DFT results

Within PBEsol on r²SCAN geometries, B on Ta's site in amorphous Ni50Ta50 (mean over sites) (remark: not checked against measurements; a learned potential made the glass; only 1 site gave a value; sites were chosen for an easy hop of the host's atom) is found to have a jump barrier into an adjacent tantalum vacancy of 0.93 eV.

Bi substituting for Ta in amorphous Ta<sub>75</sub>Si<sub>25</sub> (mean over sites) was studied in RPBE on r²SCAN geometries (remark: not checked against measurements; a learned potential made the glass; only 1 site gave a value; sites were chosen for an easy hop of the host's atom), where its jump barrier into an adjacent tantalum vacancy equals 0.16 eV and its Q − Q<sub>self</sub> for the vacancy hop, with Ta as the self-diffusing atom (barrier difference less binding) equals -0.98 eV.